Calculated properties

| Crystal | Space group | Theory | Remark | ΔHf [eV atom⁻¹] | lab value |
|---|---|---|---|---|---|
| BaGa₄Zn₃ | P4/mmm | SG4 | - | -0.2 | - |
| FrRbSe3S | Cm | SG4 | - | -0.5 | - |
| Ni₃AuSn₂ | P6/mmm | rSCAN | doubtful: it includes the strain energy of another functional's geometry | -0.1 | - |
| Bi₄S₃O₄ | Amm2 | DFT-LDA | - | -1.1 | - |
| BaRhAsO₆ | P312 | HSE06 hybrid DFT | - | -1.5 | - |
| Ti₄NiCu | P4/mmm | r²SCAN+rVV10 | - | -0.2 | - |
| GeSb₄Se₇ | P3̄m1 | rVV10 | - | -0.3 | - |
| NbZr₂TiN₂ | Amm2 | LAK | doubtful: it includes the strain energy of another functional's geometry | -1.2 | - |
| NiBiSe | Pmn21 | rVV10 | - | -0.2 | - |
| CsNaCdO₂ | C2/m | r2SCAN meta-GGA | - | -1.3 | - |
| Pb4CdTeSe4 | I4/m | DFT-LDA | - | -0.5 | - |
| CdPb₃Se₃Te | R3m | DFT-LDA | - | -0.3 | - |
| TaNbMo2 | Fm-3m | GGA-PBEsol | - | -0.2 | - |
| In₆P₂As₃Sb | Pmm2 | r2SCAN meta-GGA | - | -0.3 | - |
| ZrW₅N₆ | P3̄m1 | GGA-PBEsol | - | -0.3 | - |
| wurtzite lanthanum nitride | P6₃mc | PET-MAD-S 1.6 (machine-learned potential) | doubtful: it relaxed to a cell whose proportions differ from the given one's by over 8% | -1.6 | LaN (Fm-3m): formation enthalpy -71.5 kcal/mol (298 K) |
| Ta₂NiAl₃ | R3̄m | RPA@r²SCAN | - | -0.5 | - |
| TiAlC₂ | P4/mmm | r2SCAN meta-GGA | - | -0.2 | - |
| Sc₃Te | Cmcm | rMS-RPBEl | doubtful: it includes the strain energy of another functional's geometry | -0.6 | - |
| Ga₂AlN₂P | Imm2 | GGA-PBEsol | - | -0.6 | - |
| Al6PAs2Sb3 | P3m1 | PET-MAD-S 1.6 (machine-learned potential) | - | -0.4 | - |
| TiSi₂Se₆ | P3̄1m | vdW-DF2 | - | -0.4 | - |
| NiAu₂Zn₃ | P4/mmm | r²SCAN+rVV10 | - | -0.2 | - |
| CuY₂S₃ | P3̄m1 | SCAN | doubtful: it includes the strain energy of another functional's geometry | -1.7 | - |